Computed values

We ran DFT-r2SCAN on Ga12Sn3Sb6TeS2 in #42 and found that its transverse elastic wave velocity in the polycrystal is 2.389 km/s and its Debye temperature (elastic) is 260.5 K.

We ran DFT (LDA) on a neutral missing N atom in titanium chromium nitride (TiCrN) in #129 (vs. pure elements, 24 atoms/cell) (remark: doubtful: it includes the strain energy of another functional's geometry) and found that its ΔE_f is 3.85 eV.

When a neutral missing Ir atom (site 3 of 3) in Ir5Rh3 intermetallic in #65 (supercell size: 32 atoms) is calculated with r2SCAN+SOC, the DOS within ~0.4 eV of E_F is 1.044 states/eV per atom.

We ran r2SCAN+rVV10 on Cu-site Ag (5-fold site) in calcium copper arsenide (CaCu2As2) in #67 (1 of 12 replaced) and found that its substitution energy is 0.67 eV.

We ran PET-OMat-S (machine-learned potential) on titanium vanadium germanide (Ti2VGe6) in #21 (remark: without LO-TO splitting) and found that its top zone-centre optical mode is 283 cm^-1.

We ran DFT-r2SCAN on the (11-20) facet of magnesium cadmium zinc telluride (MgCdZn2Te4) in #156 (4.4 Å thick film) and found that its EA is 2.91 eV.

When Zn4In4PO9 in #8 (near configuration) is calculated with DFT-PBEsol (remark: doubtful), the defect–defect interaction energy (negative if attractive) is -1.028 eV.

We ran DFT-PBEsol on In2TeSe in #166 and found that its DOS within ~0.4 eV of E_F is 0.468 states/eV per atom.